{"compound": "2H-VS2", "space_group": "P6_3/mmc", "method": "r²SCAN+rVV10", "energy barrier for interlayer sliding [meV/Å^2]": 1.52, "interlayer sliding barrier (at the harder gap if there are two) [meV/Å^2]": 1.52}